DFT results

Si0.9La0.1O1.19N0.51 in contact with GaN was studied in r²SCAN (remark: a learned potential made the glass), where its dielectric layer mass density equals 2.870 g/cm^3 and its ion-clamped dielectric constant of the insulator equals 2.821.
Zn0.7Be0.3O0.61N0.26 in contact with Ge was studied in r²SCAN (remark: a learned potential made the glass; this method failed its lab check), where its dielectric layer mass density equals 4.438 g/cm^3 and its ion-clamped dielectric constant of the insulator equals 4.225.
Within r²SCAN, Si0.9Ga0.1O1.67N0.19 in contact with monolayer MoTe2 (remark: a learned potential made the glass; this method failed its lab check) is found to have a dielectric layer mass density of 2.428 g/cm^3 and an ion-clamped dielectric constant of the insulator of 2.313.
Within r²SCAN, Ga0.7Si0.3O1.65 in contact with GaN (remark: a learned potential made the glass) is found to have a dielectric layer mass density of 3.774 g/cm^3 and an ion-clamped dielectric constant of the insulator of 2.767.
Within r²SCAN, Si0.8Ta0.2O1.8N0.2 in contact with GaN (remark: a learned potential made the glass) is found to have a dielectric layer mass density of 3.296 g/cm^3 and an ion-clamped dielectric constant of the insulator of 2.526.
Within r²SCAN, Hf2P2O9 in contact with 4H-SiC (remark: a learned potential made the glass) is found to have a dielectric layer mass density of 4.495 g/cm^3 and an ion-clamped dielectric constant of the insulator of 2.609.
Ho2O3 in contact with monolayer MoS2 was studied in r²SCAN (remark: a learned potential made the glass; this method failed its lab check), where its dielectric layer mass density equals 8.359 g/cm^3 and its ion-clamped dielectric constant of the insulator equals 3.783.
Zr0.8Ga0.2O1.9 in contact with GaN was studied in r²SCAN (remark: a learned potential made the glass), where its dielectric layer mass density equals 5.136 g/cm^3 and its ion-clamped dielectric constant of the insulator equals 4.244.
Within r²SCAN, Si0.9Ta0.1O1.76N0.2 in contact with 4H-SiC (remark: a learned potential made the glass) is found to have a dielectric layer mass density of 2.777 g/cm^3 and an ion-clamped dielectric constant of the insulator of 2.372.
Within r²SCAN, Ta0.8Hf0.2O2.4 in contact with 4H-SiC (remark: a learned potential made the glass) is found to have a dielectric layer mass density of 7.209 g/cm^3 and an ion-clamped dielectric constant of the insulator of 3.856.
Within r²SCAN, amorphous Hf2Nd2O7 on Si (remark: a learned potential made the glass; this method failed its lab check) is found to have a dielectric layer mass density of 7.869 g/cm^3 and an ion-clamped dielectric constant of the insulator of 4.094.
Within r²SCAN, SiN0.19O1.71 in contact with monolayer MoS2 (remark: a learned potential made the glass; this method failed its lab check) is found to have a dielectric layer mass density of 2.292 g/cm^3 and an ion-clamped dielectric constant of the insulator of 2.270.
Be0.8Hf0.2O1.2 in contact with GaN was studied in r²SCAN (remark: a learned potential made the glass), where its dielectric layer mass density equals 4.647 g/cm^3 and its ion-clamped dielectric constant of the insulator equals 3.065.
amorphous La0.9Sc0.1O1.5 on Ga2AsP was studied in r²SCAN (remark: a learned potential made the glass; this method failed its lab check), where its dielectric layer mass density equals 5.785 g/cm^3 and its ion-clamped dielectric constant of the insulator equals 4.140.
Within r²SCAN, Si0.9Ba0.1O1.38N0.35 in contact with GaN (remark: a learned potential made the glass) is found to have a dielectric layer mass density of 2.746 g/cm^3 and an ion-clamped dielectric constant of the insulator of 2.503.
Zr0.6Ba0.4O1.6 in contact with 4H-SiC was studied in r²SCAN (remark: a learned potential made the glass), where its dielectric layer mass density equals 4.974 g/cm^3 and its ion-clamped dielectric constant of the insulator equals 3.666.